First-principles data

When the Cd_Al defect (site 4 of 5) in Al5CuTi4 (space group P3m1, No. 156) (substituted fraction x = 1/20) is calculated with HSE06 hybrid DFT, the density of states N(E) averaged over approximately EF ± 0.4 eV is 0.498 states/eV per atom.
We ran HSE06 hybrid DFT on the Ni_Pt defect in AgPtRh (space group P4/nmm, No. 129) (12.5% Ni-doped) and found that its density of states N(E) averaged over approximately EF ± 0.4 eV is 0.580 states/eV per atom.
When Al3Hf2Ru (space group R-3m, No. 166) is calculated with HSEsol, the density of states N(E) averaged over approximately EF ± 0.4 eV is 0.548 states/eV per atom.
When the neutral V_Ru defect in Mg3Ru (space group I4/mmm, No. 139) (32-atom simulation cell) is calculated with vdW-DF3-opt2, the density of states N(E) averaged over approximately EF ± 0.4 eV is 0.537 states/eV per atom.
We ran rVV10 on the Al_V defect in 1T-S2V (space group P-3m1, No. 164) (25% Al-doped) and found that its density of states N(E) averaged over approximately EF ± 0.4 eV is 0.595 states/eV per atom, its spin polarization near the Fermi level is 52.95 %, its total magnetization of the cell is 1.99 μ_B and its largest single-site spin moment (m_max) is 0.740 μ_B.
We ran mBEEF on As2PS3Y6 (space group P-1, No. 2) and found that its density of states N(E) averaged over approximately EF ± 0.4 eV is 0.302 states/eV per atom.
When Cd3SSe3Sn (space group Fmm2, No. 42) is calculated with BEEF-vdW, the density of states N(E) averaged over approximately EF ± 0.4 eV is 0.154 states/eV per atom.
We ran r2SCAN meta-GGA on a neutral Mn-on-Ni antisite in Mn2NiGe (space group P4/mmm) (32-atom cell) and found that its density of states N(E) averaged over approximately EF ± 0.4 eV is 0.672 states/eV per atom, its spin polarization near the Fermi level is -21.14 %, its total magnetization of the cell is 63.77 μ_B and its largest single-site spin moment (m_max) is 3.716 μ_B.
When the neutral Sr_Pt defect in IrPtSr6 (space group P-31c, No. 163) (32-atom simulation cell) is calculated with SCAN+rVV10, the density of states N(E) averaged over approximately EF ± 0.4 eV is 0.654 states/eV per atom.
When the Nb_Ti defect in N7Ti2Zr5 (space group I4/mmm, No. 139) (25% Nb-doped) is calculated with DFT (PBEsol), the density of states N(E) averaged over approximately EF ± 0.4 eV is 0.383 states/eV per atom.
When the neutral Cu_i defect in AsBaCu (space group P63/mmc, No. 194) (24-atom simulation cell) is calculated with r2SCAN+SOC, the density of states N(E) averaged over approximately EF ± 0.4 eV is 0.255 states/eV per atom.
When the Sn_Sb defect in ordered ScAs0.5Sb0.5 (space group R-3m, No. 166) (substituted fraction x = 1/7) is calculated with mTASK, the density of states N(E) averaged over approximately EF ± 0.4 eV is 0.167 states/eV per atom.
We ran HSE06 hybrid DFT on HfZr3Sb2P2 (space group P3m1) and found that its density of states N(E) averaged over approximately EF ± 0.4 eV is 0.229 states/eV per atom.
We ran r2SCAN meta-GGA on Cd substituting for Tl (8-fold site) in Pd3Tl2S2 (space group R-3m) (1 in 8) and found that its density of states N(E) averaged over approximately EF ± 0.4 eV is 0.473 states/eV per atom.
When Al4Ir3NiY2 (space group P-4m2, No. 115) is calculated with DFT (PBEsol) (remark: doubtful: it relaxed to a cell whose proportions differ from the given one's by over 8%), the density of states N(E) averaged over approximately EF ± 0.4 eV is 0.554 states/eV per atom.
When As substituting for Se (site 2 of 5) in TaSn4Se10 (space group P-3m1) (1 in 30) is calculated with r2SCAN+rVV10, the density of states N(E) averaged over approximately EF ± 0.4 eV is 0.247 states/eV per atom.
When the neutral V_N defect in Hf2NZr (space group Pnna, No. 52) (32-atom simulation cell) is calculated with HSE12s, the density of states N(E) averaged over approximately EF ± 0.4 eV is 0.453 states/eV per atom.
We ran OFR2 on the Si_As defect in AsN2SbTi4 (space group P-6m2, No. 187) (substituted fraction x = 1/4) and found that its density of states N(E) averaged over approximately EF ± 0.4 eV is 0.542 states/eV per atom.
We ran r2SCAN+D3(BJ) on the Ru_V defect (7-fold site) in S4V5 (space group I4/m, No. 87) (20% Ru-doped) and found that its density of states N(E) averaged over approximately EF ± 0.4 eV is 0.580 states/eV per atom.
We ran r2SCAN+SOC on a neutral Sc vacancy in Sc2HfB6 (space group P6/mmm) (27-atom cell) and found that its density of states N(E) averaged over approximately EF ± 0.4 eV is 0.218 states/eV per atom.
When the Ta_Y defect (site 2 of 2) in InPd12Y3 (space group P4/mmm, No. 123) (substituted fraction x = 1/6) is calculated with DFT (PBEsol), the density of states N(E) averaged over approximately EF ± 0.4 eV is 0.546 states/eV per atom.
When PPd8Si2 (space group P-1, No. 2) is calculated with r2SCAN meta-GGA, the density of states N(E) averaged over approximately EF ± 0.4 eV is 0.309 states/eV per atom.
When the Ga_In defect (site 2 of 2) in Ag15AuIn4 (space group P4/mmm, No. 123) (substituted fraction x = 1/8) is calculated with DFT (PBEsol), the density of states N(E) averaged over approximately EF ± 0.4 eV is 0.300 states/eV per atom.
We ran DFT (PBEsol) on the neutral V_Si defect in AsRh2SiSr (space group I4mm, No. 107) (25-atom simulation cell) and found that its density of states N(E) averaged over approximately EF ± 0.4 eV is 0.456 states/eV per atom.
We ran MS-PBEl on Ir2TaTi5 (space group P-4m2, No. 115) and found that its density of states N(E) averaged over approximately EF ± 0.4 eV is 1.123 states/eV per atom.
We ran OFR2 on Cr4Sn (space group I4/m) and found that its density of states N(E) averaged over approximately EF ± 0.4 eV is 0.731 states/eV per atom.
When the neutral V_Ni defect (next to 8 Al, 2 Co and 4 Ni) in Al5Co2IrNi2 (space group P4mm, No. 99) (40-atom simulation cell) is calculated with r2SCAN meta-GGA, the density of states N(E) averaged over approximately EF ± 0.4 eV is 0.339 states/eV per atom, the spin polarization near the Fermi level is 14.67 %, the total magnetization of the cell is 5.374 μ_B and the largest single-site spin moment (m_max) is 0.841 μ_B.
When the neutral He_i defect in Mo3NbTa4 (space group Pmmm, No. 47) (32-atom simulation cell) is calculated with DFT (PBEsol), the density of states N(E) averaged over approximately EF ± 0.4 eV is 0.823 states/eV per atom.
When the Pt_Ir defect in Al3CuHf3Ir2 (space group P31m, No. 157) (substituted fraction x = 1/6) is calculated with HSE06 hybrid DFT, the density of states N(E) averaged over approximately EF ± 0.4 eV is 0.218 states/eV per atom.
When the neutral Cu_Mg defect in Au3CuMg (space group C2/c, No. 15) (30-atom simulation cell) is calculated with r2SCAN meta-GGA, the density of states N(E) averaged over approximately EF ± 0.4 eV is 0.282 states/eV per atom.
When O7Ti2V2 (space group C2/m, No. 12) is calculated with DFT (PBEsol), the density of states N(E) averaged over approximately EF ± 0.4 eV is 0.474 states/eV per atom, the spin polarization near the Fermi level is 92.75 % and the largest single-site spin moment (m_max) is 1.534 μ_B.
We ran r2SCAN meta-GGA on Bi substituting for Sn in Sc3SnO (space group C2/m) (1 in 6) and found that its density of states N(E) averaged over approximately EF ± 0.4 eV is 0.741 states/eV per atom.